First-principles data

At the HSE06 level, Ga5 Y1 Zn1 (P4/mmm) shows a bulk modulus B_0 of 65 GPa.

At the PBEsol level, Al2CO (R-3m) (+1.5% biaxial strain in the (10-10) plane) shows a volume per atom of 10.2 Å³ per atom.

At the PET-MAD-S 1.6 (machine-learned potential) level, Ag1 Cu1 S4 Tl2 (I-42m) (+1.2% (001) biaxial strain) (remark: without LO-TO splitting) shows an ω_max(Γ) of 292 cm⁻¹.

According to LDA, Cs2MgBrClI2 (Immm) (remark: doubtful) has a harmonic mean of the directional hole effective masses of 0.877 m₀.

At the MS1 level, NbMoSe3Te (P3m1) (-3% biaxial strain in the (0001) plane) shows a density of states N(E) averaged over approximately E_F ± 0.2 eV of 0.577 states/eV per atom.

According to r2SCAN, dinickel germanide (Ni2Ge) (P63/mmc) (+2% biaxial (0001) strain at constant perpendicular cell length) has a lowest q = 0 optical phonon frequency ν_opt (minus sign if imaginary) of 81.12 cm⁻¹.

At the PBEsol+DMFT level, HfTi2Te3H6 (Cm) shows a largest persistent d-electron local moment in the paramagnet of 0.061 Bohr magnetons and a maximum instantaneous local moment of a d shell of 1.586 Bohr magnetons.

At the PBEsol level, As4 Ca2 Ga2 Sr1 (C2/m) shows a lowest q = 0 optical phonon frequency ν_opt (minus sign if imaginary) of 71.48 cm⁻¹.

At the PET-MAD-S 1.6 (machine-learned potential) level, As2 Ir1 La1 (R-3m) shows an elastic stiffness constant C44 of 60.75 GPa, a Poisson's ratio (Voigt–Reuss–Hill average) of 0.268, a longitudinal sound velocity v_l (polycrystalline) of 4.226 km s⁻¹, a transverse sound velocity v_t of the polycrystalline aggregate of 2.378 km s⁻¹ and a Θ_D (elastic) of 287.6 K.

According to rVV10, BiInSb2Se6 (Cm) (remark: doubtful) has a harmonic mean of the directional hole effective masses of 0.327 m₀.

At the HSE12 level, As4 Be1 Pb1 Sn1 Zn1 (I-4) shows a volume per atom of 24.2 Å³ per atom.

At the MACE-MPA-0 (machine-learned potential) level, ordered YCo2Al0.5Ga1.5 (Amm2) shows a lowest q = 0 optical phonon frequency ν_opt (minus sign if imaginary) of 68.72 cm⁻¹.

According to PBEsol, Au1 Sr2 Zn1 (R3m) has a formation energy of -0.45 eV/atom.

According to PBEsol, Cd3 Mg2 Se6 Zn1 (C222) (remark: doubtful) has a static relative permittivity of 9.5.

At the PBEsol level, Br4 In1 Rb2 Tl1 (P2/m) shows a volume per atom of 37.5 Å³ per atom.

At the SevenNet-l3i5 (machine-learned potential) level, Ba1 Cl6 Rh1 (R-3m) (remark: without LO-TO splitting) shows an ω_max(Γ) of 309 cm⁻¹.

According to LAK, ordered GaP0.2As0.6Sb0.2 (R3m) (remark: doubtful: it includes the strain energy of another functional's geometry) has a formation energy of -0.41 eV/atom.

According to PBEsol, NbNiSi (P-62m) has a bulk modulus B_0 of 217 GPa.

At the MACE-MPA-0 (machine-learned potential) level, Cd2 In1 K1 Se2 Te2 (Fmm2) shows a bulk modulus B_0 of 23 GPa.

According to PBEsol, C2 Sb1 Si1 Zr4 (P-6m2) has a density of states N(E) averaged over approximately E_F ± 0.2 eV of 0.437 states/eV per atom, a G_H of 80.39 GPa, a modulus of elasticity (Hill average) of 205.4 GPa, an elastic stiffness constant C11 of 227.3 GPa, an elastic stiffness constant C12 of 108.1 GPa and an elastic stiffness constant C13 of 114.4 GPa.

At the HSE06 level, Rb2N3I (P4/mbm) shows a volume per atom of 27.4 Å³ per atom.

At the HSE06 level, Sc2Pt4ZnCd (Cmmm) shows a calculated bandgap of 0.00 eV.

According to HSE06, Li2NaInCl6 (R3) (-2.4% biaxial strain in the (10-10) plane) (remark: without LO-TO splitting) has an ω_max(Γ) of 286 cm⁻¹.

At the r2SCAN level, ordered Sn0.25Si0.75 (P3m1) (-0.75% (0001) biaxial strain) (remark: doubtful: the gap is so narrow that the bands may be crossed or inverted) shows a calculated bandgap of 0.09 eV.